Computed values

Si: the Si(001) surface with 3 P and 3 H added, and 2 Si removed, structure 3095c7 by DFT-r2SCAN → energy relative to the initial configuration -1.00 eV